Relaxed structures from a DFT study of B on Si's site next to S on C's site in SiC (P63mc)

They can include metastable forms and reference structures, such as a clean host or a free molecule. Learned potentials proposed many of the starting structures, and made any amorphous part.

A periodic cell (BC199SSi199, charge +1), relaxed in DD-r2SCAN (15.1% exact exchange):
400
Lattice="15.3472 0 0 -7.6736 13.291 0 0 0 20.0951" pbc="T T T"
Si 9.208 0 -0.001
Si 12.277 0.001 -0.001
Si -1.536 2.659 -0.001
Si 7.674 2.658 0
Si 10.742 2.659 0
Si -3.07 5.317 -0.001
Si -0.001 5.317 0
Si 3.069 5.317 0
Si 6.139 5.316 0
Si 9.208 5.317 0
Si 1.534 7.975 0
Si 4.604 7.975 0
Si 3.068 10.633 -0.001
C -0.002 0.001 1.88
C 3.069 0.002 1.88
C 6.14 0.001 1.881
C 9.207 0 1.885
C 12.276 0.001 1.884
C -1.536 2.659 1.884
C 1.533 2.66 1.881
C 4.606 2.659 1.883
C 7.673 2.658 1.885
C 10.742 2.659 1.885
C -3.07 5.317 1.885
C -0.001 5.317 1.885
C 3.069 5.317 1.884
C 6.139 5.316 1.885
C 9.208 5.317 1.885
C -4.604 7.973 1.881
C -1.535 7.973 1.881
C 1.534 7.975 1.885
C 4.604 7.975 1.884
C 7.674 7.973 1.883
C -3.069 10.632 1.88
C 0.001 10.634 1.881
C 3.068 10.633 1.884
C 6.136 10.634 1.881
C 9.207 10.633 1.88
Si -0.002 1.774 2.508
Si 3.069 1.777 2.501
Si 6.139 1.771 2.512
Si 9.208 1.772 2.512
Si 12.276 1.773 2.511
Si -1.536 4.431 2.511
Si 1.533 4.432 2.51
Si 4.604 4.431 2.51
Si 7.674 4.43 2.512
Si 10.743 4.431 2.512
Si -3.07 7.089 2.511
Si -0.001 7.089 2.512
Si 3.068 7.089 2.511
Si 6.138 7.088 2.51
Si 9.209 7.089 2.512
Si -4.605 9.744 2.5
Si -1.53 9.744 2.502
Si 1.534 9.747 2.512
Si 4.602 9.747 2.51
Si 7.669 9.745 2.501
Si -6.142 12.407 2.499
Si -3.067 12.407 2.5
Si -0.001 12.405 2.511
Si 3.068 12.405 2.511
Si 6.137 12.406 2.508
C -0.001 1.773 4.402
C 3.068 1.783 4.393
C 6.138 1.769 4.407
C 9.207 1.772 4.404
C 12.276 1.773 4.403
C -1.536 4.432 4.403
C 1.533 4.433 4.402
C 4.604 4.432 4.402
C 7.674 4.43 4.405
C 10.743 4.431 4.404
C -3.07 7.091 4.406
C -0.002 7.09 4.405
C 3.068 7.089 4.403
C 6.138 7.088 4.402
C 9.211 7.091 4.407
C -4.605 9.746 4.393
C -1.527 9.742 4.391
C 1.532 9.748 4.405
C 4.601 9.747 4.402
C 7.664 9.743 4.393
C -6.142 12.407 4.393
C -3.069 12.406 4.393
C -0.002 12.404 4.406
C 3.068 12.405 4.403
C 6.137 12.406 4.402
Si 3.069 0.016 4.982
Si 9.207 0 5.024
Si 12.274 0.002 5.021
Si 15.342 0.003 5.016
Si 1.531 2.664 5.017
Si 4.606 2.662 5.018
Si 7.674 2.657 5.024
Si 10.742 2.659 5.023
Si 13.809 2.661 5.021
Si -3.07 5.317 5.024
Si -0.002 5.319 5.022
Si 3.069 5.318 5.021
Si 6.139 5.317 5.021
Si 9.209 5.316 5.024
Si -4.6 7.976 5.028
Si -1.535 7.975 5.027
Si 1.534 7.975 5.023
Si 4.602 7.975 5.021
Si 7.671 7.971 5.018
Si -3.055 10.625 4.982
Si -0.001 10.633 5.027
Si 3.066 10.633 5.022
Si 6.132 10.633 5.017
Si 9.194 10.625 4.982
Si -1.534 13.287 5.028
C 3.067 0.017 6.882
C 9.205 -0.001 6.909
C 12.275 0.001 6.908
C 15.345 0.001 6.91
C -1.537 2.66 6.908
C 1.533 2.662 6.906
C 4.602 2.66 6.907
C 7.672 2.655 6.911
C 10.742 2.659 6.908
C -3.07 5.32 6.909
C -0.002 5.321 6.908
C 3.069 5.318 6.907
C 6.138 5.317 6.907
C 9.21 5.319 6.911
C -4.596 7.985 6.925
C -1.537 7.982 6.916
C 1.535 7.975 6.908
C 4.603 7.975 6.907
C 7.671 7.976 6.907
C -3.059 10.627 6.867
C -0.008 10.631 6.916
C 3.065 10.632 6.908
C 6.135 10.632 6.906
C 9.192 10.627 6.882
C -1.54 13.279 6.925
Si -4.6 11.517 7.285
Si 1.525 0.897 7.523
Si 4.611 0.894 7.529
Si 7.672 0.881 7.541
Si 10.739 0.887 7.536
Si 13.804 0.891 7.535
Si 3.069 3.55 7.534
Si 6.141 3.546 7.534
Si 9.208 3.544 7.537
Si 12.274 3.548 7.536
Si -0.005 3.551 7.533
Si -1.537 6.208 7.538
Si 1.534 6.204 7.537
Si 4.603 6.203 7.536
Si 7.673 6.2 7.534
Si 10.746 6.206 7.541
Si 0.003 8.859 7.543
Si 3.067 8.86 7.537
Si 6.134 8.859 7.534
Si 9.205 8.85 7.529
Si 1.529 11.518 7.538
Si 4.595 11.52 7.533
Si 7.66 11.522 7.523
Si -3.058 8.879 7.571
Si -1.545 11.5 7.571
C 1.519 0.907 9.423
C 4.615 0.909 9.427
C 7.659 0.868 9.429
C 10.737 0.887 9.427
C 13.808 0.888 9.426
C 3.069 3.548 9.427
C 6.145 3.55 9.425
C 9.207 3.545 9.428
C 12.274 3.549 9.427
C -0.01 3.556 9.425
C -1.539 6.213 9.428
C 1.535 6.202 9.427
C 4.605 6.202 9.427
C 7.672 6.195 9.425
C 10.752 6.225 9.429
C 9.194 8.84 9.427
C 0.01 8.855 9.431
C 3.07 8.86 9.427
C 6.135 8.859 9.427
C 1.524 11.518 9.427
C 4.59 11.522 9.425
C 7.648 11.522 9.423
C -3.035 8.961 9.482
C -1.604 11.439 9.481
S -4.495 11.456 9.465
Si 12.269 0.003 10.05
Si 7.672 2.65 10.05
Si 10.741 2.659 10.049
Si 13.806 2.665 10.05
Si -3.068 5.322 10.05
Si -0.005 5.329 10.05
Si 9.215 5.322 10.05
Si 3.056 10.631 10.05
Si 1.53 13.287 10.05
Si 15.332 0.009 10.058
Si 3.069 0.229 10.131
Si 1.521 2.694 10.052
Si 4.618 2.689 10.053
Si 3.069 5.323 10.051
Si 6.139 5.317 10.05
Si 7.654 7.947 10.053
Si -4.57 8.004 10.061
Si -1.529 7.985 10.055
Si 1.538 7.973 10.052
Si 4.598 7.972 10.051
Si 9.01 10.519 10.131
Si -0.006 10.623 10.055
Si 6.1 10.627 10.052
Si -1.543 13.247 10.061
B -2.807 10.482 10.165
C -3.036 10.614 11.83
C 6.143 0 11.934
C 9.209 -0.001 11.932
C 12.276 0 11.932
C 15.344 0.002 11.932
C -1.536 2.659 11.932
C 1.534 2.662 11.934
C 4.606 2.662 11.934
C 7.673 2.657 11.931
C 10.743 2.659 11.932
C -3.069 5.316 11.932
C 0.001 5.317 11.933
C 3.071 5.317 11.934
C 6.14 5.316 11.932
C 9.209 5.317 11.931
C -4.602 7.972 11.934
C -1.526 7.969 11.937
C 1.538 7.973 11.935
C 4.604 7.974 11.934
C 7.671 7.971 11.935
C 0.009 10.629 11.937
C 3.069 10.632 11.933
C 6.136 10.631 11.934
C 3.07 0.013 11.953
C 9.197 10.626 11.953
Si -4.569 9.743 12.533
Si -3.048 12.377 12.533
Si -0.004 1.779 12.566
Si 3.072 1.796 12.588
Si 6.142 1.771 12.563
Si 9.209 1.771 12.562
Si 12.276 1.773 12.563
Si -1.535 4.432 12.563
Si 1.534 4.437 12.566
Si 4.606 4.436 12.567
Si 7.675 4.429 12.561
Si 10.744 4.43 12.562
Si -3.062 7.086 12.563
Si 0.004 7.087 12.565
Si 3.069 7.089 12.565
Si 6.135 7.085 12.567
Si 9.21 7.087 12.563
Si -1.527 9.743 12.555
Si 1.538 9.744 12.565
Si 4.598 9.744 12.566
Si 7.654 9.733 12.588
Si -6.151 12.412 12.569
Si 0.005 12.4 12.562
Si 3.068 12.404 12.563
Si 6.131 12.405 12.566
C -3.068 7.088 14.45
C -1.534 9.747 14.446
C -4.595 9.752 14.429
C -6.139 12.405 14.447
C -3.069 12.395 14.429
C 0.002 12.404 14.449
C 0 1.773 14.451
C 3.071 1.776 14.461
C 6.138 1.771 14.45
C 9.209 1.772 14.45
C 12.278 1.772 14.451
C -1.534 4.43 14.451
C 1.535 4.431 14.453
C 4.605 4.431 14.453
C 7.674 4.43 14.45
C 10.744 4.43 14.451
C 0.003 7.088 14.453
C 3.071 7.088 14.453
C 6.139 7.088 14.453
C 9.209 7.09 14.45
C 1.537 9.745 14.453
C 4.604 9.746 14.453
C 7.671 9.744 14.461
C 3.07 12.404 14.451
C 6.139 12.404 14.451
Si -0.002 0.001 15.074
Si 9.209 0 15.073
Si 12.276 0.001 15.074
Si -1.536 2.66 15.074
Si 1.533 2.661 15.078
Si 4.609 2.661 15.078
Si 7.675 2.658 15.072
Si 10.743 2.659 15.073
Si -3.069 5.316 15.073
Si 0 5.317 15.075
Si 3.07 5.317 15.076
Si 6.14 5.316 15.075
Si 9.209 5.316 15.073
Si -4.601 7.977 15.065
Si -1.533 7.974 15.071
Si 1.536 7.974 15.075
Si 4.604 7.974 15.076
Si 7.674 7.969 15.078
Si -6.133 10.631 15.067
Si -3.065 10.631 15.068
Si 0.001 10.631 15.071
Si 3.069 10.633 15.075
Si 6.135 10.633 15.078
Si -4.599 13.287 15.067
Si -1.535 13.287 15.065
C -4.603 7.977 16.949
C -6.136 10.632 16.949
C -4.602 13.289 16.949
C -1.536 13.289 16.949
C 0 0 16.954
C 9.208 0 16.955
C 12.278 0 16.956
C -1.535 2.658 16.956
C 1.534 2.659 16.958
C 4.605 2.659 16.958
C 7.674 2.658 16.955
C 10.743 2.658 16.956
C -3.069 5.317 16.955
C 0 5.316 16.957
C 3.07 5.316 16.958
C 6.139 5.316 16.957
C 9.208 5.316 16.955
C -1.534 7.975 16.954
C 1.536 7.974 16.958
C 4.604 7.974 16.958
C 7.674 7.973 16.958
C -3.069 10.632 16.951
C 0 10.632 16.954
C 3.07 10.633 16.957
C 6.138 10.633 16.958
Si 1.536 0.886 17.581
Si 4.606 0.885 17.581
Si 7.673 0.886 17.581
Si 10.742 0.886 17.585
Si 13.812 0.887 17.584
Si -0.001 3.545 17.586
Si 3.07 3.545 17.586
Si 6.14 3.544 17.586
Si 9.209 3.544 17.584
Si 12.277 3.545 17.585
Si -1.535 6.203 17.584
Si 1.535 6.203 17.586
Si 4.605 6.202 17.586
Si 7.674 6.201 17.586
Si 10.743 6.203 17.581
Si -3.068 8.86 17.581
Si 0 8.86 17.584
Si 3.069 8.861 17.586
Si 6.139 8.86 17.586
Si 9.21 8.86 17.581
Si -4.602 11.518 17.58
Si -1.534 11.518 17.581
Si 1.535 11.519 17.584
Si 4.603 11.52 17.586
Si 7.675 11.518 17.581
C 1.535 0.886 19.471
C 4.604 0.886 19.471
C 7.673 0.886 19.472
C 10.742 0.886 19.474
C 13.812 0.887 19.473
C -0.001 3.545 19.474
C 3.07 3.544 19.475
C 6.14 3.545 19.475
C 9.208 3.545 19.475
C 12.277 3.545 19.474
C -1.535 6.202 19.473
C 1.535 6.203 19.476
C 4.604 6.202 19.475
C 7.674 6.202 19.475
C 10.743 6.203 19.472
C -3.07 8.86 19.471
C 0 8.861 19.474
C 3.069 8.861 19.475
C 6.139 8.861 19.475
C 9.209 8.861 19.471
C -4.604 11.519 19.47
C -1.535 11.519 19.471
C 1.535 11.519 19.473
C 4.603 11.52 19.474
C 7.674 11.519 19.471
Si -0.001 0.001 20.09
Si 3.07 0 20.089
Si 6.14 0 20.091
Si 1.534 2.659 20.092
Si 4.605 2.659 20.092
Si -4.604 7.974 20.091
Si -1.535 7.974 20.092
Si 7.674 7.974 20.092
Si -6.139 10.632 20.089
Si -3.069 10.632 20.089
Si 0.001 10.633 20.092
Si 6.138 10.633 20.092

A periodic cell (BC199SSi199, net moment 1 μB), relaxed in DD-r2SCAN (15.1% exact exchange):
400
Lattice="15.3472 0 0 -7.6736 13.291 0 0 0 20.0951" pbc="T T T"
Si 3.069 0.001 -0.001
Si 6.138 0.001 0
Si 9.208 0.001 0
Si 12.277 0.001 -0.001
Si 4.603 2.659 -0.001
Si 7.673 2.659 0.001
Si 10.743 2.659 0
Si 6.139 5.317 -0.001
Si 9.208 5.317 0
Si -4.605 7.975 0
Si -1.535 7.975 0
Si 1.534 7.975 -0.001
Si 4.604 7.975 -0.001
Si 7.673 7.975 -0.001
Si -6.139 10.633 -0.001
Si -3.07 10.633 0.001
Si -0.001 10.633 0
Si 3.069 10.633 0
Si 6.139 10.633 -0.001
C -0.001 -0.001 1.879
C 3.069 0.001 1.883
C 6.138 0 1.884
C 9.208 0.001 1.884
C 12.277 0.001 1.883
C -1.535 2.659 1.877
C 1.534 2.659 1.876
C 4.603 2.659 1.883
C 7.673 2.659 1.884
C 10.743 2.659 1.884
C -3.071 5.318 1.88
C -0.001 5.317 1.877
C 3.07 5.318 1.879
C 6.139 5.317 1.883
C 9.208 5.317 1.883
C -4.605 7.975 1.883
C -1.535 7.974 1.884
C 1.534 7.975 1.883
C 4.604 7.975 1.882
C 7.673 7.975 1.883
C -6.139 10.633 1.883
C -3.07 10.633 1.884
C -0.001 10.633 1.884
C 3.069 10.633 1.884
C 6.138 10.633 1.882
Si 0 1.772 2.504
Si 3.067 1.774 2.511
Si 6.137 1.773 2.512
Si 9.208 1.773 2.513
Si 12.28 1.774 2.511
Si -1.536 4.431 2.505
Si 1.535 4.431 2.504
Si 4.603 4.431 2.51
Si 7.673 4.431 2.512
Si 10.743 4.431 2.511
Si -3.07 7.089 2.511
Si 0 7.086 2.511
Si 3.069 7.089 2.509
Si 6.138 7.089 2.512
Si 9.208 7.089 2.512
Si -4.605 9.747 2.512
Si -1.535 9.746 2.513
Si 1.534 9.746 2.512
Si 4.604 9.747 2.511
Si 7.673 9.747 2.512
Si -6.14 12.405 2.51
Si -3.071 12.406 2.512
Si 0 12.405 2.512
Si 3.07 12.406 2.512
Si 6.138 12.405 2.509
C -0.001 1.771 4.386
C 3.064 1.775 4.401
C 6.137 1.773 4.402
C 9.209 1.774 4.403
C 12.282 1.775 4.402
C -1.537 4.432 4.388
C 1.536 4.432 4.386
C 4.603 4.431 4.399
C 7.673 4.431 4.402
C 10.743 4.431 4.401
C -3.07 7.088 4.401
C -0.001 7.083 4.402
C 3.069 7.09 4.398
C 6.138 7.089 4.402
C 9.208 7.089 4.402
C -4.605 9.747 4.402
C -1.535 9.745 4.403
C 1.534 9.745 4.402
C 4.604 9.747 4.401
C 7.673 9.747 4.402
C -6.14 12.405 4.399
C -3.071 12.406 4.402
C 0 12.405 4.401
C 3.07 12.406 4.402
C 6.137 12.405 4.398
Si -0.002 0.002 5.014
Si 3.066 0.004 5.022
Si 6.138 0 5.02
Si 9.208 0.001 5.022
Si 12.28 0.004 5.02
Si -1.524 2.664 5.019
Si 1.525 2.664 5.019
Si 4.599 2.659 5.022
Si 7.672 2.659 5.023
Si 10.747 2.659 5.021
Si -3.067 5.315 5.018
Si 0 5.304 5.019
Si 3.066 5.317 5.014
Si 6.137 5.316 5.023
Si 9.208 5.317 5.022
Si -4.605 7.975 5.022
Si -1.533 7.971 5.021
Si 1.532 7.971 5.02
Si 4.603 7.975 5.021
Si 7.673 7.975 5.022
Si -6.139 10.635 5.023
Si -3.07 10.634 5.023
Si -0.001 10.633 5.022
Si 3.069 10.633 5.021
Si 6.139 10.634 5.021
C 3.057 0.017 6.904
C 6.138 0.001 6.902
C 9.21 0.001 6.906
C 12.288 0.017 6.906
C 15.344 -0.001 6.899
C -1.437 2.715 6.902
C 1.436 2.715 6.9
C 4.583 2.66 6.904
C 7.672 2.659 6.906
C 10.763 2.661 6.907
C 0 5.203 6.902
C -3.069 5.317 6.907
C 3.068 5.32 6.899
C 6.136 5.316 6.907
C 9.209 5.317 6.907
C -4.604 7.974 6.907
C -1.527 7.956 6.907
C 1.525 7.957 6.906
C 4.603 7.974 6.906
C 7.673 7.975 6.907
C -6.14 10.636 6.907
C -3.071 10.634 6.906
C 0 10.631 6.906
C 3.069 10.633 6.906
C 6.139 10.634 6.906
B 0 3.544 7.233
Si 1.508 0.921 7.515
Si 4.601 0.888 7.531
Si 7.672 0.887 7.534
Si 10.747 0.889 7.531
Si 13.834 0.922 7.514
Si 3.026 3.55 7.515
Si 6.128 3.543 7.539
Si 9.214 3.545 7.532
Si 12.321 3.545 7.516
Si -1.514 6.165 7.516
Si 1.514 6.165 7.514
Si 4.6 6.201 7.533
Si 7.672 6.202 7.535
Si 10.744 6.202 7.533
Si -3.067 8.856 7.532
Si -0.001 8.856 7.531
Si 3.066 8.854 7.531
Si 6.138 8.862 7.533
Si 9.208 8.863 7.535
Si -4.608 11.529 7.539
Si -1.536 11.52 7.534
Si 1.534 11.519 7.533
Si 4.608 11.525 7.531
Si 7.673 11.523 7.533
S 0.039 3.522 9.311
C 1.529 0.839 9.405
C 4.619 0.877 9.415
C 7.675 0.886 9.425
C 10.739 0.885 9.425
C 13.797 0.865 9.422
C 6.142 3.541 9.428
C 9.2 3.547 9.423
C 12.252 3.546 9.423
C 3.107 3.572 9.405
C -1.549 6.224 9.423
C 1.545 6.226 9.422
C 4.604 6.206 9.425
C 7.672 6.203 9.425
C 10.742 6.203 9.425
C -3.075 8.867 9.423
C -0.001 8.865 9.425
C 3.074 8.867 9.423
C 6.139 8.861 9.424
C 9.207 8.862 9.425
C -4.599 11.518 9.428
C -1.534 11.518 9.425
C 1.535 11.519 9.425
C 4.602 11.512 9.423
C 7.671 11.518 9.425
Si 9.203 -0.001 10.047
Si 7.669 2.658 10.045
Si 10.713 2.655 10.046
Si 3.077 5.322 10.049
Si 6.138 5.312 10.046
Si 9.204 5.318 10.046
Si -4.608 7.978 10.046
Si -1.547 8.003 10.046
Si 1.544 8.001 10.046
Si 4.607 7.975 10.046
Si 7.673 7.975 10.045
Si -6.135 10.636 10.046
Si -3.072 10.637 10.045
Si -0.002 10.638 10.047
Si 3.068 10.634 10.045
Si 6.14 10.63 10.046
Si -1.532 13.289 10.044
Si 4.586 13.27 10.046
Si 7.673 13.282 10.049
Si 3.086 0.009 10.061
Si 4.604 2.64 10.06
Si 13.633 2.556 10.116
Si 12.269 5.322 10.052
Si -0.001 5.523 10.116
Si 1.884 2.457 10.194
C 0 0.001 11.932
C 6.138 0.001 11.932
C 9.207 -0.001 11.932
C 4.623 2.667 11.943
C 7.676 2.658 11.931
C 10.738 2.657 11.932
C 13.797 2.653 11.95
C -0.003 5.332 11.95
C 3.069 5.317 11.932
C 6.139 5.32 11.93
C 9.206 5.317 11.93
C 12.275 5.318 11.932
C -4.606 7.976 11.93
C -1.537 7.98 11.932
C 1.536 7.98 11.932
C 4.603 7.976 11.93
C 7.672 7.975 11.93
C -3.068 10.631 11.931
C 0 10.634 11.932
C 3.069 10.633 11.93
C 6.137 10.633 11.93
C 9.205 10.631 11.93
C -4.602 13.27 11.943
C 4.6 13.288 11.932
C 1.522 2.666 11.984
Si 3.088 1.762 12.536
Si -0.003 1.767 12.572
Si 6.144 1.775 12.565
Si 9.202 1.771 12.561
Si 12.255 1.761 12.578
Si -1.544 4.436 12.566
Si 1.538 4.436 12.572
Si 4.612 4.429 12.565
Si 7.67 4.429 12.559
Si 10.736 4.431 12.562
Si -3.073 7.094 12.562
Si -0.001 7.114 12.578
Si 3.071 7.091 12.561
Si 6.139 7.089 12.558
Si 9.206 7.09 12.559
Si 4.604 9.747 12.56
Si 7.673 9.747 12.558
Si -4.605 9.751 12.559
Si -1.536 9.753 12.561
Si 1.535 9.752 12.562
Si -6.134 12.399 12.565
Si -3.07 12.399 12.565
Si -0.003 12.407 12.56
Si 3.065 12.402 12.562
Si 6.137 12.402 12.561
C 3.076 1.769 14.447
C -1.535 4.43 14.449
C 7.673 4.43 14.45
C 6.138 7.089 14.449
C 9.208 7.089 14.449
C -4.605 9.748 14.45
C 4.603 9.747 14.45
C 7.673 9.747 14.449
C -0.004 1.77 14.455
C 6.141 1.77 14.454
C 9.207 1.772 14.451
C 12.273 1.771 14.458
C 1.535 4.435 14.455
C 4.603 4.432 14.453
C 10.742 4.43 14.45
C -3.07 7.09 14.45
C -0.001 7.093 14.458
C 3.069 7.09 14.451
C -1.535 9.748 14.451
C 1.534 9.748 14.451
C -6.141 12.405 14.453
C -3.067 12.404 14.454
C 0 12.405 14.451
C 3.068 12.405 14.451
C 6.137 12.405 14.451
Si 3.071 0.002 15.07
Si 6.139 0 15.074
Si 9.207 0 15.073
Si -1.535 2.657 15.075
Si 1.541 2.655 15.067
Si 4.603 2.656 15.07
Si 7.672 2.658 15.073
Si 10.738 2.659 15.076
Si 0.001 5.318 15.075
Si 3.071 5.319 15.075
Si 6.138 5.317 15.071
Si 9.206 5.317 15.071
Si 12.275 5.318 15.072
Si -4.606 7.977 15.071
Si -1.538 7.979 15.076
Si 1.537 7.978 15.075
Si 4.605 7.976 15.071
Si 7.672 7.975 15.07
Si -6.14 10.634 15.071
Si -3.07 10.634 15.073
Si -0.001 10.634 15.073
Si 3.069 10.633 15.073
Si 6.138 10.632 15.071
Si 4.602 13.287 15.075
Si 7.673 13.289 15.075
C -0.001 0 16.957
C 3.069 -0.001 16.956
C 6.139 0 16.958
C 9.208 0 16.956
C 12.277 0 16.957
C -1.536 2.659 16.955
C 1.535 2.658 16.952
C 4.605 2.659 16.956
C 7.674 2.659 16.957
C 10.741 2.659 16.957
C -3.07 5.317 16.954
C -0.001 5.318 16.955
C 3.069 5.318 16.957
C 6.139 5.317 16.955
C 9.208 5.317 16.955
C -4.605 7.975 16.955
C -1.536 7.976 16.957
C 1.535 7.976 16.957
C 4.604 7.975 16.955
C 7.673 7.975 16.954
C -6.139 10.633 16.955
C -3.07 10.633 16.957
C -0.001 10.633 16.956
C 3.069 10.633 16.956
C 6.138 10.633 16.955
Si 1.535 0.886 17.582
Si 4.604 0.886 17.584
Si 7.673 0.887 17.585
Si 10.742 0.886 17.585
Si 13.812 0.886 17.584
Si 0.001 3.544 17.582
Si 3.07 3.544 17.582
Si 6.138 3.545 17.584
Si 9.207 3.545 17.585
Si 12.276 3.545 17.584
Si -1.536 6.204 17.584
Si 1.535 6.203 17.584
Si 4.605 6.203 17.584
Si 7.673 6.203 17.584
Si 10.741 6.203 17.583
Si -3.071 8.862 17.585
Si -0.001 8.862 17.585
Si 3.07 8.861 17.585
Si 6.139 8.861 17.583
Si 9.207 8.861 17.584
Si -4.605 11.519 17.584
Si -1.536 11.519 17.585
Si 1.534 11.519 17.585
Si 4.604 11.518 17.585
Si 7.673 11.518 17.584
C 1.534 0.886 19.471
C 4.604 0.886 19.474
C 7.673 0.887 19.475
C 10.742 0.887 19.474
C 13.812 0.886 19.472
C 0 3.545 19.47
C 3.069 3.545 19.471
C 6.139 3.545 19.474
C 9.208 3.545 19.475
C 12.277 3.545 19.472
C -1.536 6.203 19.472
C 1.534 6.203 19.472
C 4.605 6.203 19.473
C 7.673 6.203 19.473
C 10.742 6.203 19.472
C -3.07 8.861 19.475
C -0.001 8.861 19.474
C 3.069 8.861 19.474
C 6.139 8.861 19.473
C 9.208 8.861 19.473
C -4.605 11.519 19.474
C -1.535 11.519 19.475
C 1.534 11.519 19.474
C 4.604 11.519 19.474
C 7.673 11.518 19.473
Si 0 -0.001 20.092
Si -1.535 2.659 20.091
Si 1.535 2.658 20.091
Si -3.071 5.317 20.093
Si -0.001 5.317 20.091
Si 3.07 5.317 20.092
